SnInNi2Cu4 (Imma, #74) by DFT-r2SCAN (remark: doubtful: the cell and its end members may not have kept one structure) -> mixing energy relative to Cu2NiSn and Cu2NiIn in the P4/nmm structure -1.522 meV per atom